Computed values

Si [Fd-3m], cleavage on the (211) plane, a cut that shares one atomic plane's atoms between the two sides
functional: r2SCAN
remark: this cut was chosen for its relaxed work, and a flat one may break fewer bonds
decohesion energy without relaxation at a separation of 0.15 Å beyond the equilibrium interplanar spacing: 0.105 J/m2
decohesion energy without relaxation at a separation of 0.3 Å beyond the equilibrium interplanar spacing: 0.358 J/m2
decohesion energy without relaxation at a separation of 0.45 Å beyond the equilibrium interplanar spacing: 0.691 J/m2
decohesion energy without relaxation at a separation of 0.6 Å beyond the equilibrium interplanar spacing: 1.063 J/m2
decohesion energy without relaxation at a separation of 0.69 Å beyond the equilibrium interplanar spacing: 1.293 J/m2
decohesion energy without relaxation at a separation of 0.8 Å beyond the equilibrium interplanar spacing: 1.574 J/m2

Ru_i in amorphous Ta₇₅Si₂₅, largest-void insertion with ionic relaxation, mean of the per-site values
functional: PBEsol on r²SCAN geometries
remark: the same calculation in r2SCAN missed its lab check; a learned potential made the glass; some hops don't start from their lowest state; single hops understate the barrier to diffusion
migration barrier of the lowest-energy single hop, relative to its starting site: 0.99 eV
dissolution energy at the saddle point of the lowest-barrier hop, relative to bulk Ru: 1.33 eV